compound  symmetry  expt.  method  result
RbAg2VS4  P-42m  -  GGA-PBE  density ρ 3.18 g/cm3; cohesive energy (E_coh) 3.61 eV per atom
Sr2Ni3  P-3m1  -  r²SCAN  density ρ 4.66 g/cm3; cohesive energy (E_coh) 3.56 eV per atom; density of states at the Fermi level 0.64 per eV per atom
lithium thioantimonate (Li3SbS4)  I-43m  -  r²SCAN  density ρ 2.79 g/cm3; energy relative to the most stable decomposition products 156 meV atom⁻¹; cohesive energy (E_coh) 3.23 eV per atom
L12 CoNi3  Pm-3m  -  GGA-PBE  density ρ 8.95 g/cm3; energy relative to the most stable decomposition products 22 meV atom⁻¹; cohesive energy (E_coh) 4.81 eV per atom; density of states at the Fermi level 1.63 per eV per atom
CuF3  Pm-3m  -  r²SCAN  density ρ 3.88 g/cm3; cohesive energy (E_coh) 3.25 eV per atom
Ba2IBrF2  P4/nmm  -  r²SCAN  density ρ 5.21 g/cm3; energy relative to the most stable decomposition products 10 meV atom⁻¹; cohesive energy (E_coh) 4.71 eV per atom
LaIr3B2  P6/mmm  -  GGA-PBEsol  density ρ 14.95 g/cm3; density of states at the Fermi level 0.35 per eV per atom
3R-gallium selenide  -  GaSe (hexagonal): density = 5.03 g/cm³ (300 K)  r²SCAN  density ρ 4.80 g/cm3; energy relative to the most stable decomposition products -95 meV atom⁻¹; cohesive energy (E_coh) 3.38 eV per atom
Gd2AuScO6  P-1  -  r²SCAN  density ρ 8.18 g/cm3; energy relative to the most stable decomposition products 24 meV atom⁻¹; cohesive energy (E_coh) 6.16 eV per atom
KSrFe2O6  Fm-3m  -  r²SCAN  density ρ 5.05 g/cm3; cohesive energy (E_coh) 4.71 eV per atom; density of states at the Fermi level 0.28 per eV per atom
SrZr2N2Br4  P21/m  -  r2SCAN+rVV10  density ρ 4.30 g/cm3; energy relative to the most stable decomposition products 78 meV atom⁻¹; cohesive energy (E_coh) 5.30 eV per atom
cubic cesium europium chloride  -  -  r2SCAN+rVV10  density ρ 3.74 g/cm3; energy relative to the most stable decomposition products 17 meV atom⁻¹; cohesive energy (E_coh) 4.04 eV per atom
orthorhombic calcium hafnate  Pnma  -  GGA-PBE  density ρ 6.81 g/cm3; energy relative to the most stable decomposition products -34 meV atom⁻¹; cohesive energy (E_coh) 6.88 eV per atom
NbMn2Sb3  P63/mcm  -  r²SCAN  density ρ 7.08 g/cm3; energy relative to the most stable decomposition products 77 meV atom⁻¹; cohesive energy (E_coh) 3.62 eV per atom; density of states at the Fermi level 0.46 per eV per atom
Ta6Si3B  P63/mcm  -  r²SCAN  density ρ 12.41 g/cm3; energy relative to the most stable decomposition products 480 meV atom⁻¹; cohesive energy (E_coh) 7.03 eV per atom; density of states at the Fermi level 0.54 per eV per atom
KBa2Al3Si3  P-62m  -  r²SCAN  density ρ 3.17 g/cm3; energy relative to the most stable decomposition products 35 meV atom⁻¹; cohesive energy (E_coh) 3.63 eV per atom; density of states at the Fermi level 0.46 per eV per atom
double perovskite cesium sodium indium chloride  -  -  r2SCAN+rVV10  density ρ 3.57 g/cm3; energy relative to the most stable decomposition products -21 meV atom⁻¹; cohesive energy (E_coh) 3.37 eV per atom
YFeN2  P4/nmm  -  r²SCAN  density ρ 5.26 g/cm3; cohesive energy (E_coh) 5.42 eV per atom; density of states at the Fermi level 0.346 per eV per atom
Cs2CeI6  P4/mnc  -  GGA-PBE  density ρ 4.20 g/cm3; cohesive energy (E_coh) 2.92 eV per atom
LiPdAs  P63/mmc  -  r²SCAN  density ρ 6.88 g/cm3; energy relative to the most stable decomposition products 12 meV atom⁻¹; cohesive energy (E_coh) 3.41 eV per atom; density of states at the Fermi level 0.37 per eV per atom
KMgN  P4/nmm  -  r2SCAN+rVV10  density ρ 2.72 g/cm3; energy relative to the most stable decomposition products 168 meV atom⁻¹; cohesive energy (E_coh) 2.92 eV per atom
TlPbCuO2  P-1  -  r2SCAN+rVV10  density ρ 8.54 g/cm3; cohesive energy (E_coh) 3.87 eV per atom
K2CoGaO4  C2  -  r2SCAN+U  density ρ 3.76 g/cm3; energy relative to the most stable decomposition products 16 meV atom⁻¹
BaMgGa3  I-4m2  -  r2SCAN+rVV10  density ρ 5.27 g/cm3; energy relative to the most stable decomposition products -2 meV atom⁻¹; cohesive energy (E_coh) 3.09 eV per atom; density of states at the Fermi level 0.36 per eV per atom